amorphous oxide of In and Zn in the atomic ratio 1:3, O atom (bonded to 1 In and 3 Zn; 3.31 Å from the defect) at an O vacancy (charge +2; the missing O was bonded to 4 Zn; nearest metals Zn at 2.2 Å, Zn at 2.4 Å, Zn at 2.5 Å, Zn at 2.8 Å and Zn at 3.5 Å) | DFT-r2SCAN (remark: such values missed their lab check; a learned potential made the glass; the sign means little, as η is near 1) | C_Q(¹⁷O): 2.48 MHz | EFG asymmetry parameter η: 0.90
monoclinic HfO2(010) between TiN(001) electrodes with 7.5 more O per nm², Ti atom (bonded to 1 O at 1.81 Å and 5 N at 2.04 to 2.21 Å; 2.7 Å from the defect's centre; in the electrode's outer plane) at H on O's site (2.0 Å into the monoclinic HfO2(010) from the electrode's outer plane) in a stack | DFT-r2SCAN (remark: one small model of the interface; includes a wider rearrangement of the stack; atoms move off their sites) | topological (Bader) charge of Ti in the ground state: 2.04 e
hexagonal GeO2, oxygen monovacancy, spin magnetic moments of 0 and 1 μB in charge states +2 and +1, respectively | DFT-r2SCAN (remark: one charge is never the lowest (negative U); one vibration describes it poorly; such barriers missed their lab check, and real ones can be far lower) | classical barrier to hole trapping by the defect in charge state +1, from configuration-coordinate curves: 0.01 eV
reaction W(CH3)* → W* + CH3* on Si-terminated tetragonal WSi2(112) precovered with 14.5 Si per nm², surface cell area 1.24 nm² | harmonic transition-state theory on RPBE//rev-vdW-DF2 (remark: an adsorbed state may be short-lived; the surface itself rearranges; the search may have missed a lower arrangement of the layer) | log10(k_rev/s⁻¹) at 300 °C, per site at unit coverages: -4.7
half-monolayer (2×1) phase of O in triply coordinated sites on W(110), O atom (in O2Ru; bonded to Ru, and to 3 W of the surface) of reacted RuO4 (split into O2Ru (on W) and 2 × O (on W)), adsorbed at a surface density of 0.88 × 10¹⁴ per cm² | RPBE ΔSCF on r2SCAN+rVV10 geometries (remark: not checked against measurements; other products may be lower) | O 1s binding energy shift relative to O bonded to Ru in gas-phase RuO4 (work function of the adsorbate-free surface added): -3.57 eV
SiBrCH3(ads) on Mo(110) | RPBE//rev-vdW-DF2 (remark: the same calculation in rev-vdW-DF2 missed its lab check; some starts fell apart, so it may be short-lived) | E_f (vs. CH4(g), SiH4(g), HBr(g), H2(g)): -1.01 eV
monoclinic HfO2 [P21/c], Sr on Hf's site next to interstitial Cu, charge +2, spin 1/2, about C1 symmetry, nucleus: Sr with 7 O at 2.28 to 2.53 Å, part of the defect, 2.37 Å from the atom with the most spin | r2SCAN on HSE06 geometries | nuclear quadrupole coupling constant of ⁸⁷Sr: -87.9 MHz | site spin magnetisation (Voronoi-cell integration): 0.018 electrons
gas-phase ligand-exchange reaction TaH3I2 + BH3 → TaH4I + BH2I | collision-limit rate theory on PW6B95-D3(BJ)//ωB97X-D3(BJ) (remark: not checked against measurements; no saddle was found, and the real rate may be far lower; the pair may be trapped as a complex) | upper bound on log10(k_∞/cm³ molecule⁻¹ s⁻¹) at 100 °C: -25.6 | upper bound on log10(k_∞/cm³ molecule⁻¹ s⁻¹) at 200 °C: -22.0 | upper bound on log10(k_∞/cm³ molecule⁻¹ s⁻¹) at 300 °C: -19.6 | upper bound on log10(k_∞/cm³ molecule⁻¹ s⁻¹) at 400 °C: -17.9
SiC [P6_3mc, no. 186], substitutional Fe on the Si site at the C core of the basal 30° Shockley partial dislocation, 4H polytype, Burgers vector 1/3⟨1-100⟩, line along ⟨11-20⟩, glide plane (0001), core structure: glide set, with its core atoms paired along the line, one defect per 12.3 Å of line | DFT-r2SCAN (remark: an electronic state is unsure) | d_min(Fe–X) in bulk, X = any neighboring atom, charge state -1: 2.00 Å | Löwdin charge of Fe in the bulk, charge state -1: 1.37 e | Hirshfeld μ(Fe), bulk site, charge state -1: 3.66 μ_B
adsorbed Nb monomer on clean NiSi(010) (Miller indices referred to the Pnma cell with shortest edge b) | RPBE (remark: the same calculation in r2SCAN+rVV10 missed its lab check on barriers; probably depends on the cell's size; the thin slab distorts; the surface is metastable, as it has a lower form) | activation energy for surface diffusion by hopping, second-lowest-barrier direction: 2.701 eV
SnF4(001) slab, reaction Sn* + 4 F* + 2 H2(g) → Sn vacancy + SnH2F2(g) + 2 HF(g) at a top Sn atom (originally bonded to 6 F), 1.65 nm² surface cell | HSE06-D3(BJ)//r2SCAN+rVV10 (remark: r2SCAN+rVV10 missed its lab check on which materials etch) | overall reaction energy per atom removed: 4.21 eV
the aqueous equilibrium [Cr(C2H4NO2)(H2O)4]²⁺ ⇌ [Cr(C2H4NO2)(OH)(H2O)3]⁺ + H⁺, ligand, in any protonation state: glycinate | LC-ωPBE-D3(BJ)/SMD//B3LYP-D4 with no outer waters and a literature proton hydration energy (remark: the same calculation in ωB97M-V/SMD missed its lab check; the method's mean absolute error on like measurements is 4.1 log units) | dissociation constant (pKa, 25 °C): 2.3